DFT results

Formula & System & Functional & Remark & Quadrupole coupling C_Q of ⁶⁷Zn [MHz] \\
\hline
amorphous InGaZnO$_4$ generated with a cooling rate of 270 K/ps & Zn atom (bonded to 4 O at 1.95 to 2.04 Å), melt-quench model no. 1, without defects & LAK on r2SCAN geometries & such values missed their lab check; a learned potential made the glass & 12.9 \\